GGA-PBEsol predicts that monoclinic Sc$_2$InN$_3$ (space group C2/m) (C2/m ordered phase, 39% dissimilar pairs) has an enthalpy of formation of -1.31 eV/atom.

GGA-PBEsol predicts that trigonal Hg$_6$S$_5$Se (space group P3m1) has an enthalpy of formation of -0.17 eV/atom.

SevenNet-0 (machine-learned potential) predicts that L11 CuNi (space group R-3m) has an enthalpy of formation of 0.02 eV/atom.

GGA-PBE predicts that orthorhombic Ge$_2$ZrSnO$_6$ (space group Amm2) (remark: doubtful: it includes the strain energy of another functional's geometry) has an enthalpy of formation of -1.67 eV/atom.

PET-OMAD-S (machine-learned potential) gives monoclinic ordered InP$_{0.75}$As$_{0.25}$ (space group Cm) an enthalpy of formation of -0.20 eV/atom.

GGA-PBEsol predicts that FeSi-type RuSi (space group P2$_1$3) (remark: doubtful: it includes the strain energy of another functional's geometry) has an enthalpy of formation of -0.67 eV/atom. When RuSi (phase not stated) is measured, the formation enthalpy is -84.5 kJ/mol, or -0.438 eV/atom (298 K).

DFT-LDA gives NiInSn2 (space group P-6m2) an enthalpy of formation of -0.04 eV/atom.

MACE-MPA-0 (machine-learned potential) gives tetragonal PbSrTa$_2$O$_6$ (space group P4/mmm) an enthalpy of formation of -2.63 eV/atom.

GGA-PBE predicts that orthorhombic HfTa$_3$Si$_4$ (space group Pmm2) has an enthalpy of formation of -0.29 eV/atom.

optB88-vdW predicts that ZnIn4SnN6 (space group Cm) has an enthalpy of formation of -0.04 eV/atom.

MACE-MPA-0 (machine-learned potential) predicts that trigonal TaCoRe (space group P3m1) has an enthalpy of formation of 0.07 eV/atom.

GGA-PBE predicts that rhombohedral ordered Ta$_{0.2}$Nb$_{0.8}$N (space group R-3m) has an enthalpy of formation of -0.97 eV/atom.

MACE-MPA-0 (machine-learned potential) gives cubic PdO (space group F-43m) an enthalpy of formation of 0.03 eV/atom. Experimentally, PdO (P42/mmc) has a formation enthalpy of -27.6 kcal/mol (298 K).

LAK gives Ti2AlC MAX phase (space group P63/mmc) (remark: doubtful: it includes the strain energy of another functional's geometry) an enthalpy of formation of -0.76 eV/atom.

DFT-LDA gives InGa3O6 (space group Cm) an enthalpy of formation of -2.08 eV/atom.

r2SCAN meta-GGA gives SnGeCO (space group P3m1) an enthalpy of formation of 0.15 eV/atom.

GGA-PBE predicts that cubic YFeNi$_4$Se$_8$ (space group F-43m) has an enthalpy of formation of -0.37 eV/atom.

GGA-PBE predicts that tetragonal Rb$_2$SnPbI$_6$ (space group P4/mmm) (remark: doubtful: it includes the strain energy of another functional's geometry) has an enthalpy of formation of -1.04 eV/atom.

PBE+D3 gives monoclinic ordered AlP$_{0.5}$As$_{0.5}$ (space group Pm) (remark: doubtful: it includes the strain energy of another functional's geometry) an enthalpy of formation of -0.55 eV/atom.

r2SCAN meta-GGA predicts that trigonal NaBiTeSe (space group P3m1) (P3m1 ordered phase, 17% dissimilar pairs) (remark: doubtful: it includes the strain energy of another functional's geometry) has an enthalpy of formation of -0.57 eV/atom.

r2SCAN+D3(BJ) predicts that rhombohedral Ga$_3$ScO$_6$ (space group R32) has an enthalpy of formation of -2.52 eV/atom.

r2SCAN meta-GGA gives orthorhombic OsB$_2$ (space group Pmmn) an enthalpy of formation of -0.22 eV/atom.

GGA-PBE gives trigonal CdMnSe$_2$ (space group P-3m1) (remark: not the ground state) an enthalpy of formation of -0.41 eV/atom.

PBE+rVV10L gives rhombohedral TiV$_3$O$_6$ (space group R3) (remark: doubtful: it includes the strain energy of another functional's geometry) an enthalpy of formation of -2.51 eV/atom.

PET-MAD-S 1.6 (machine-learned potential) predicts that B2PSb (space group P3m1) has an enthalpy of formation of 0.08 eV/atom.

GGA-PBEsol gives orthorhombic ZrNbTi$_2$Si$_4$ (space group Pmm2) an enthalpy of formation of -0.56 eV/atom.

PET-OMat-S (machine-learned potential) predicts that orthorhombic Ru$_3$NiRh$_2$Al$_6$ (space group Cmmm) has an enthalpy of formation of -0.82 eV/atom.

GGA-PBEsol gives cubic PtNiAuZn (space group F-43m) an enthalpy of formation of -0.18 eV/atom.

PBE+U gives monoclinic Li$_3$Mn$_3$O$_4$F$_4$ (space group C2/m) an enthalpy of formation of -2.56 eV/atom.

PET-OMat-S (machine-learned potential) predicts that TaNb6N7 (space group R-3) has an enthalpy of formation of -0.94 eV/atom.

GGA-PBEsol predicts that cubic ordered Nb$_{0.75}$Ta$_{0.25}$N (space group Pm-3m) (remark: doubtful: it includes the strain energy of another functional's geometry) has an enthalpy of formation of -1.23 eV/atom.

DFT-LDA predicts that trigonal ordered Si$_{1.5}$Ge$_{0.5}$C (space group P3m1) (remark: doubtful: it includes the strain energy of another functional's geometry) has an enthalpy of formation of 0.18 eV/atom.